With r2SCAN+rVV10, we obtain for HgTlK$_{2}$Br$_{5}$ (Cmc2$_{1}$) a volume of 34 Å³ per atom. With r²SCAN, we obtain for BiAu$_{3}$Ca$_{2}$ (P6/mmm) a states at Fermi level with spin-orbit coupling of 0.50 per eV per atom. Calculations on NiCaAs$_{2}$ (Cmcm) with r²SCAN yield a permittivity at 633 nm (ε1) of -1.8 and a permittivity at 633 nm (ε2) of 11. Calculations on Hf$_{2}$MgSc$_{9}$ (P4/mmm) with r²SCAN yield a shear modulus of 31.3 GPa, a Young's modulus of 80.0 GPa, a Poisson ratio of 0.28, a density of 4.50 g/cm³, a hydrostatic bulk modulus of 59.5 GPa and a universal anisotropy index of 1.4. With r2SCAN+rVV10, we obtain for SrGeSe$_{3}$ (C2/m) a nearest neighbours (Ge–Se) of 2.31 Å and a nearest neighbours (Sr–Se) of 3.17 Å. With r²SCAN, we obtain for the 119Sn Mössbauer effect in SnCuPd$_{2}$ (Fm$\bar{3}$m) an isomer shift against CaSnO3 or SnO2 (Sn) of 1.38 mm/s and a quadrupole splitting (Sn) of 0.00 mm/s. Calculations on TaMnCa$_{2}$O$_{6}$ (P2$_{1}$/c) with r2SCAN+U shifted to the HSE06 gap yield a refractive index at 589 nm (at 9° from c) of 2.18, a refractive index at 589 nm (at 47° from a) of 2.26 and a refractive index at 589 nm (at 39° from b) of 2.27. With r²SCAN, we obtain for CaScO$_{5}$As (C2/c) an electron density of states mass of 0.52 m_e, an effective density of conduction states at 300 K of 9.4e+18 per cm³, a distance to the next conduction band of 1.18 eV, a hole mass of 1.5 m_e, a hole density of states mass of 5.4 m_e and an effective density of valence states at 300 K of 3.1e+20 per cm³.